Calculated properties

With r2SCAN on PBEsol geometries, we obtain for S_i at the 1/2⟨110⟩ 60° dislocation in iridium (Fm-3m) (Burgers vector 1/2⟨110⟩, line along ⟨110⟩, glide plane (111), one defect per 8.1 Å of line) (remark: this method missed its lab check in other metals) a binding energy to the dislocation (positive = attractive) of 3.77 eV.
Calculations on Nb2AlC MAX phase (P63/mmc) (r2SCAN structure) with PBEsol yield a vF (Fermi-surface average) of 5.63 ×10⁵ m/s.
Calculations on gaseous Ru(C12H12) (C12H12 has SMILES c1c[cH-]c(CCc2ccc[cH-]2)c1) (from the crystal with space group Pbca, 8 formula units per primitive cell, hypothetical packing copied from the Fe analogue) with rev-vdW-DF2 yield a dipole moment μ of 1.18 D and an average length of the Ru–C bonds of 2.175 Å.
With r2SCAN, we obtain for an O atom (bonded to 3 In and 1 Zn; 2.81 Å from the defect) at interstitial H (charge +1; as a hydroxyl; nearest metals Zn at 2.3 Å, In at 2.6 Å, Ga at 2.7 Å, In at 2.7 Å and In at 2.9 Å) in non-crystalline In–Ga–Zn oxide with [In]:[Ga]:[Zn] = 4:1:1 (remark: such values missed their lab check; a learned potential made the glass; includes a lasting rearrangement of the glass) a C_Q (e²qQ/h) of ¹⁷O of 2.96 MHz and an asymmetry ηQ of the quadrupole coupling tensor of 0.46.